Calculated properties

Formula & Symmetry & System & Theory & Remark & Result \\
\hline
BaZnIn3 & I4mm & Al substituting for Zn, 1 in 5 & WC & - & DOS within ~0.4 eV of E$_F$ 0.346 states/eV per atom \\
LiH$_3$SO & #12 & - & r2SCAN+D3(BJ) & - & atomic volume 11.0 Å^3/atom \\
tetragonal Ce1 Ru4 Sn6 & I$\bar{4}$2m, No. 121 & (001) surface, 4.9-Å-thick slab & SevenNet-l3i5 (machine-learned potential) & - & γ$_{surf}$ 0.97 J/m^2 \\
Pt$_2$CuAl & #139 & (100) slab, 9.9 Å film & r2SCAN+SOC & - & γ$_{surf}$ 2.08 J/m^2 \\
CsSc$_3$Cu$_2$Te$_6$ & #12 & neutral vacancy on the Sc sublattice (6-fold site), 36-atom cell & SCAN+rVV10 & - & calculated maximum gap around the Fermi energy 0.472 eV; calculated energy gap between occupied and unoccupied states 0.000 eV \\
ZrVAg & #129 & (100) slab, 10.7 Å film & HSE06 & doubtful: it includes the strain energy of another functional's geometry & γ$_{surf}$ 1.77 J/m^2 \\
Ga4N3P & R3m & (11-20) surface, 6.7 Å film & BEEF-vdW & doubtful: it includes the strain energy of another functional's geometry & γ$_{surf}$ 0.85 J/m^2 \\
Ta$_3$WMo$_8$ & #71 & - & PET-OMat-S (machine-learned potential) & - & ΔH$_f$ -0.13 eV/atom \\